First-principles data

Within hybrid DFT (HSE06), a neutral silicon vacancy (VSi) (site 14 of 14) in SnGeSi14 (#160) (48-atom cell) is found to have a calculated occupied-unoccupied gap of 0.000 eV.

Sn substituting for Ga (site 2 of 3) in Ga2AlSb3 (Pmm2) (1 in 8) was studied in PBEsol+D3(BJ), where its calculated occupied-unoccupied gap equals 0.000 eV.